Calculated properties

## carbon-depositing step CCHCHCC* → CCHCHC* + C* on the (0001) face of ruthenium
RPBE//rev-vdW-DF2 results
remark: not checked against measurements
Δ_rE for separately adsorbed species: -0.56 eV

## HCN* → CH* + N* on Co/Si-terminated CoSi2(110)
r2SCAN+rVV10//rev-vdW-DF2 results
remark: not checked against measurements
Δ_rE for separately adsorbed species: -0.38 eV